DFT (PBEsol) gives ScCoBC in Pmm2 (superlattice with a 2 + 2 repeat) a density of states within about 0.4 eV of the Fermi level of 0.585 states/eV per atom. SevenNet-l3i5 (machine-learned potential) predicts that intermetallic TaNiPt in Amm2 (superlattice with a 1 + 1 repeat) has an energy of formation of -0.6 eV/atom.